When a neutral molybdenum antisite on the titanium site in Mo7Ti (R-3m, no. 166) (32 atoms per supercell) is calculated with DFT-LDA, the DOS within ~0.4 eV of EF is 0.529 states/eV per atom.

We ran r2SCAN meta-GGA on the (110) surface of VMo (Pm-3m) (6.4 Å film) and found that its surface energy is 2.99 J m-2.

We ran r²SCAN+D3(BJ)-ATM on La4PSe3 (I4/mmm, no. 139) and found that its DOS within ~0.4 eV of EF is 0.493 states/eV per atom.

When the (100) surface plane of AuCs3Ge4 (Pmmn, no. 59) (10.7 Å thick) is calculated with DFT-LDA, the electron affinity χ is 2.53 eV.